DFT (PBEsol) gives monoclinic Ge6TeSe5 (space group Cm) (-1.2% [001] uniaxial strain) an elastic strain energy of 0.902 meV atom⁻¹ and a σ_uniaxial (tensile > 0) of -0.993 GPa.
DFT (PBEsol) predicts that trigonal GaAlNP (space group P3m1) (biaxially strained by -3% in the (0001) plane, cell otherwise fixed) has a calculated energy band gap of 0.00 eV.
MACE-MPA-0 (machine-learned potential) gives tetragonal ZrCrN2 (space group P4/mmm) (cell parameters taken from ZrTiN2) a minimum optical phonon frequency ω_min at the Γ point (imaginary modes negative) of 121.5 cm^-1.
DFT (PBEsol) gives tetragonal HfTiC2O8 (space group I-4m2) (under 1.5 GPa pressure) (remark: doubtful) an effective mass of electrons of 3.53 m₀.